Computed values

Al5C3N in P63/mmc
functional: DFT-r2SCAN
shear modulus μ: 124 GPa
elastic modulus: 303 GPa

Zr5Tl2C3 in R-3m
functional: DFT-r2SCAN
shear modulus μ: 90 GPa
elastic modulus: 222 GPa

Co4FeMn3 in P4/mmm
functional: DFT-r2SCAN
shear modulus μ: 117 GPa
elastic modulus: 296 GPa

Gd6O12W in R-3
functional: DFT-r2SCAN
shear modulus μ: 68 GPa
elastic modulus: 178 GPa